DFT results

the third transition state in the aqueous cleavage of the Ge-Si bond of Ge(OH)3-SiH3 (a cluster model of SiGe) by HF2⁻, 3 further explicit waters, etchant at 1 mol/L, associative path; at this point: 2 H transfers
functional: ωB97M-V/SMD//B3LYP-D4
IAO net charge q(Ge) of the central atom: 1.83 e
leaving-silicon IAO charge: -0.01 e

isolated neutral Ne–Ba atom pair, lowest state found, V(r)/(Z_1Z_2e²/4πε_0r)
functional: scalar-relativistic r²SCAN
remark: not checked against measurements
Coulomb screening function at an internuclear distance of 3.25 Å: 3.92e-05
Coulomb screening function at an internuclear distance of 3.5 Å: 3.3e-05

low-density a-InGaZnO4 model with ρ = 5.24 g·cm⁻³, In atom (neighbours O at 2.11, 2.12, 2.12, 2.22 and 2.24 Å; nearest metal Ga at 3.35 Å; 4.34 Å from the defect) at an O vacancy (charge +1; the missing O was bonded to 1 In, 1 Ga and 2 Zn; nearest metals In at 1.9 Å, Zn at 2.3 Å, Zn at 2.4 Å, Ga at 2.7 Å and Zn at 3.6 Å)
functional: DFT-r2SCAN
remark: a learned potential made the glass; this form is never the stable one in HSE06
N_s↑ − N_s↓ in the atom's PAW sphere: 0.003 electrons
p-orbital spin population in the atom's PAW sphere: 0.000 electrons
spin-up minus spin-down d occupation in the atom's PAW sphere: 0.000 electrons

CH3OH adsorbed on Si-terminated IrSi(011) (axes b < a < c)
functional: optB88-vdW//rev-vdW-DF2
remark: the same calculation in rev-vdW-DF2 missed its lab check
adsorption energy, with more negative values meaning stronger binding: -0.95 eV
reaction energy to form it from the gases CH4, H2O and H2: 0.20 eV

HBr/Si(100) at a coverage of 5.1 HBr per nm², starting from the clean p(2×2) buckled-dimer surface, 1.18 nm² surface cell
functional: RPBE//r²SCAN+rVV10
remark: a rebuilt layer, which a real surface needn't reach; r2SCAN+rVV10 missed its lab check on level shifts
surface-modification-induced change in vacuum level relative to the electrostatic potential at the slab center: 0.30 eV

O interstitial at the asymmetric Σ75 (3 -4 0)/(2 -11 10) grain boundary in fcc Rh (misorientation 52.2°), MLIP stability rank 84/164 (rank 1 most stable), solute coverage 0.92 atoms/nm²
functional: DFT-PBEsol
remark: not checked against measurements
segregation energy relative to the most stable bulk Rh site (negative = bound): -0.72 eV

the gas-phase reaction HfCl4 → HfCl3 + Cl
functional: a collision-limit estimate on r²SCAN-D4//PBE0-D3(BJ) with Lindemann falloff
remark: not checked against measurements
upper-limit log10 k (k in s⁻¹) at 300 °C with 100 Pa of N2 as bath gas: -28.9

amorphous phase of In-Ga-Zn-O with 5:1:3 cation stoichiometry, O atom (neighbours Ga at 1.81 Å (which has 4 O), Zn at 1.92 Å (4 O), In at 2.11 Å (5 O); 2.8 Å from the defect) at an O vacancy (charge 0; the missing O was bonded to 2 In, 1 Ga and 1 Zn; nearest metals Ga at 1.8 Å, In at 2.1 Å, In at 2.1 Å, Zn at 2.5 Å and Ga at 3.5 Å)
functional: r²SCAN with a full core hole
remark: such values missed their lab check; a learned potential made the glass
O K-edge absorption onset shift relative to the same atom without the defect: -0.68 eV
O K-edge XANES centroid shift (same atom, with defect minus without): 0.08 eV

initially bare CoSi2(111), ending in a Si-Co-Si trilayer, after adsorbing 8.2 H per nm², removal of one surface atom as SiH4(g), 1.10 nm² surface cell
functional: rev-vdW-DF2//r²SCAN+rVV10
remark: not checked against measurements; an upper bound
ΔE_removal at the most favorable site found, with any ligands drawn from the surface: 3.02 eV

HfSiO4 in I41/amd, tetragonal, H in an interstitial position (H_i), 0 charge state, S = 1/2, symmetry close to C2
functional: DD-PBE0 on HSE06 geometries
remark: this charge is never the stable one
net unpaired spin on all hydrogen atoms combined: 0.60 electrons
net unpaired spin on all hafnium atoms combined: 0.01 electrons
net unpaired spin on all oxygen atoms combined: 0.39 electrons
net unpaired spin on all silicon atoms combined: 0.00 electrons

O vacancy near the interface of SiO2 on Si0.5Ge0.5(001) strained to Si, 0.3 Å deep in Si0.5Ge0.5, measured from interface 1
functional: HISS
remark: one site in one model; shallow levels aren't counted
stable charge state for E_F from E_V to E_C in Si0.5Ge0.5: 0.00 e

α-cristobalite SiO2(101) surface with a single-silanol density of 4.9 nm⁻², reaction O-HfCl3* + H2O → O-HfCl2(OH)* + HCl (co-reactant's ligand exchange; following O-H* + HfCl4 → O-HfCl3* + HCl; the grafted Hf is bonded to one O and one OH of the surface), 1.63 nm² surface cell
functional: r²SCAN+rVV10
new Hf-O bond length in the product: 1.91 angstrom

amorphous In-Zn oxide (In:Zn = 1:5), O atom (bonded to 4 Zn; to 5 Zn without the defect; 3.97 Å from the defect) at interstitial H (charge -1; as a hydroxyl; nearest metals Zn at 2.3 Å, Zn at 2.3 Å, Zn at 2.6 Å, Zn at 2.7 Å and Zn at 2.9 Å)
functional: DFT-r2SCAN
remark: not checked against measurements; a learned potential made the glass; it may ionize in a larger cell; metals trap two of the electrons, and in HSE06 such forms are almost never as stable as charge +1; without the cell's charged background, about 0.2 eV higher per unit of positive charge; with the core hole its sign may differ
O 1s XPS binding energy shift (initial-state approximation) referenced to the mean of all O sites in the defect-free film: -0.70 eV
change in the atom's initial-state O 1s binding energy on introducing the defect: 0.08 eV

gas-phase reaction PbF3 → PbF2 + F
functional: PBE0-D3(BJ)
bond dissociation enthalpy at 298 K: 145.7 kJ/mol
molar reaction entropy Δ_rS_m at 298 K and 1 bar: 119 J/(mol K)

amorphous layers of HfO2 and SiO2 between TiN(001) contacts with 1.7 × 10¹⁴ cm⁻² of additional oxygen, Ti atom (bonded to 1 O at 1.70 Å and 5 N at 2.13 to 2.47 Å; bonded to the added O; 0.3 Å outside the electrode's outer plane against the amorphous SiO2) at interstitial O (2.0 Å into the amorphous SiO2 from the electrode's outer plane) in a stack
functional: r²SCAN ΔSCF
remark: atoms' shifts narrowly missed their lab check; one small model of the interface
Fermi-level-referenced Ti 2p3/2 binding energy (calibrated with one measured line): 455.91 eV
Ti 2p core-level shift (CLS) referenced to the mean binding energy within the electrode in the absence of the defect: 0.78 eV

GeH(OH)2-GeH3 + H2O2 reaction in water (Ge–Ge bond oxidation, Ge cluster model), with 3 extra water molecules treated explicitly, 1 mol L⁻¹ etchant, oxidation via a multistep mechanism
functional: LC-ωPBE-D3(BJ)/SMD//B3LYP-D4
remark: this method missed its lab check; the change with temperature is unreliable; a lower path may exist; ωB97M-V's barriers for Ge and SiGe are far above those from measured etch rates
log₁₀(k_TST/s⁻¹) per bond (80 °C, [etchant] = 1 M): -12.8